V$_{2}$WO$_{6}$ (space group P4$_{2}$/mnm), vanadium–tungsten anti-site defect pair, charge: 0 / r²SCAN+U / energy required to interchange two atoms on nearby lattice sites 0.85 eV
monoclinic CuNb$_{2}$O$_{6}$ (space group P2$_{1}$/c), (010)-oriented surface, a half-occupied layer of Cu termination above O, O, Nb, O, O, Nb, O, O, Cu and O / r²SCAN / change in distance of the outermost Cu atoms from the slab midplane on relaxation -0.74 angstrom
FeAl (space group P4/mmm), dilute limit of Se doping / r²SCAN (remark: it replaces Al; with a chemical potential of -0.29 eV for the replaced atom) / solution enthalpy referenced to the pure solute element 1.70 eV
3R-MoSeS (space group R3m), Se$_{Mo}$, growth conditions giving the lowest defect formation energy / r²SCAN+rVV10 with HSE06 band edges / formation energy (charge +1, Fermi level at VBM) 3.53 eV / formation energy (charge 0, Fermi level at VBM) 3.44 eV / formation energy (charge -1, Fermi level at VBM) 4.03 eV / formation energy (charge -2, Fermi level at VBM) 5.13 eV / formation energy (charge -3, Fermi level at VBM) 6.84 eV
LaMgZn$_{2}$ (space group Fm-3m), (110)-oriented surface, LaMgZn$_{2}$ termination above LaMgZn$_{2}$ / r²SCAN / mean tensile surface stress (τ$_{11}$ + τ$_{22}$)/2 1.1 N/m
Sr$_{3}$CaO$_{4}$ (space group Cmmm), vanadium atom occupying a Ca lattice site / r²SCAN with HSE06 band edges / (3+/2+) defect level above the top of the valence band 1.79 eV / (3+/2+) defect level below the bottom of the conduction band 3.02 eV / (2+/+) defect level above the top of the valence band 2.51 eV / (2+/+) defect level below the bottom of the conduction band 2.30 eV / (+/0) defect level above the top of the valence band 2.99 eV / (+/0) defect level below the bottom of the conduction band 1.82 eV
Ga$_{3}$AlO$_{6}$ (space group R-3), V$_{Al}$ / r²SCAN with HSE06 band edges / N$_{unpaired}$ (q = -2) 1 / N$_{unpaired}$ (q = -3) 0.00
Sr$_{3}$Al$_{2}$P$_{4}$ (space group C2/c), H$_{i}$, growth conditions giving the lowest defect formation energy / r²SCAN with HSE06 band edges / formation energy with the Fermi level at midgap 1.31 eV
BaGa$_{2}$Se$_{4}$ (space group Cccm), Se$_{i}$ / r²SCAN+rVV10 with HSE06 band edges / ZPL of the conduction-band-to-defect transition (initial charge state +2) 1.51 eV / structural relaxation energy after a defect of charge +2 captures an electron 0.71 eV / mean phonon energy ħω for electron capture at q = +2 15 meV / lower bound on the Huang–Rhys factor S for electron capture in charge state +2 47.5 / classical activation energy for non-radiative electron capture by a centre of charge +2 0.23 eV / luminescence band maximum for radiative capture of an electron by the defect with charge +2 0.80 eV
Al3BC3 (space group P63cm), C on Al's site, site 4b at 1/3 2/3 0.03 / HSE / (+/0) defect level above the top of the valence band 1.75 eV / (+/0) defect level below the bottom of the conduction band 0.82 eV
MgGa$_{2}$GeN$_{4}$ (space group I-42m), (110)-oriented surface, MgGeN$_{2}$ termination above N, from the bulk band edges / r²SCAN / ionisation energy 5.55 eV
BiAl2Se4 (space group P4/nnc), substitutional chlorine on the selenium site (Cl(Se)) / r²SCAN+rVV10 with HSE06 band edges / no-phonon line energy for hole trapping by the defect in charge state 0 2.10 eV / Franck–Condon relaxation energy on hole trapping by the 0 charge state 0.72 eV / ⟨ħω⟩ (h⁺ capture, initial q = 0) 21 meV / lower limit on the Huang–Rhys factor for hole capture by a center of charge 0 34.9 / classical hole capture barrier (q = 0) 0.66 eV / luminescence peak if a centre of charge 0 captures a hole radiatively 1.38 eV
half-Heusler MnIrSb (space group F-43m), (110)-oriented surface, MnIrSb termination above MnIrSb / r²SCAN / on-site magnetic moment μ of the outermost Mn atoms 4.09 μ_B
In$_{4}$As$_{3}$P (space group P-43m), excess electron self-trapped as a small polaron / r²SCAN+rVV10 (remark: no self-trapped carrier was found) / trapping energy E$_{trap}$ 0.00 eV
Ag2SnTe2S (space group Cmc21), F on Te's site, in the growth that favours it most / r²SCAN+rVV10 with HSE06 band edges / formation energy (charge +1, Fermi level at VBM) 0.88 eV / formation energy (charge -1, Fermi level at VBM) 1.40 eV
MnF$_{5}$ (space group Pnma), (021)-oriented surface, a half-occupied layer of F termination above F, 2 F, Mn, 2 F, a half-occupied layer of F and F, from the bulk band edges / HSE (remark: The electron affinity lies outside the usual range, so it may be wrong) / ionisation energy 11.38 eV
NdZnSn (space group P6$_{3}$/mmc), (0001)-oriented surface, a half-occupied layer of Nd termination above Sn / r²SCAN / mean tensile surface stress (τ$_{11}$ + τ$_{22}$)/2 -0.3 N/m
rock-salt SrO (space group Fm-3m), V$_{O}$ / HSE (remark: further charges may be stable) / (2+/+) defect level above the top of the valence band 2.17 eV / (2+/+) defect level below the bottom of the conduction band 2.62 eV / (+/0) defect level above the top of the valence band 3.82 eV / (+/0) defect level below the bottom of the conduction band 0.98 eV
ZrBr$_{2}$ (space group R3m) / r²SCAN+rVV10 / layer thickness d (between outermost atomic centres) 3.66 angstrom / relaxation strain of the exfoliated layer 0.0 % / bulk layer spacing d 6.88 angstrom / shortest interlayer contact 3.82 angstrom
15R-SiC (space group R3m), N on C's site, site 3a at 0 0 0.58 / DD-RSH-CAM / (+/0) defect level above the top of the valence band 3.03 eV / (+/0) defect level below the bottom of the conduction band 0.05 eV; vs experiment: SiC (15R, R3m): defect level below the conduction band = 0.032 eV (single crystal, for N, donor, thermal ionization energy at nitrogen concentration about 3e18 cm-3), defect level below the conduction band = 0.1 eV (for N, donor, deeper level, cubic site)
Ca$_{4}$In$_{2}$N (space group I4$_{1}$/amd), V$_{In}^{0}$, In-rich regime / r²SCAN / unrelaxed formation energy E$_{f}$ 2.40 eV
orthorhombic Sc$_{2}$W$_{3}$O$_{12}$, Zr$_{Sc}$ / r²SCAN with HSE06 band edges (remark: further charges may be stable) / emission linewidth at 300 K for hole capture by the 0 charge state 0.47 eV
In2Te2Se (space group Cc), Te vacancy, site 4a at 0.15 0.28 0.9, in the growth that favours it most / r²SCAN+rVV10 with HSE06 band edges (remark: further charges may be stable) / formation energy (charge +2, Fermi level at VBM) 1.16 eV / formation energy (charge 0, Fermi level at VBM) 1.83 eV / formation energy (charge -1, Fermi level at VBM) 2.98 eV / formation energy (charge -2, Fermi level at VBM) 4.14 eV / formation energy (charge -3, Fermi level at VBM) 6.41 eV
Rb$_{2}$TbScTe$_{4}$ (space group P2/m), V$_{Sc}$ / r²SCAN+rVV10 with HSE06 band edges (remark: further charges may be stable) / ZPL of the conduction-band-to-defect transition (initial charge state -2) 0.76 eV / structural relaxation energy after a defect of charge -2 captures an electron 0.27 eV / mean phonon energy ħω for electron capture at q = -2 15 meV / lower bound on the Huang–Rhys factor S for electron capture in charge state -2 17.9 / classical activation energy for non-radiative electron capture by a centre of charge -2 0.23 eV / luminescence band maximum for radiative capture of an electron by the defect with charge -2 0.49 eV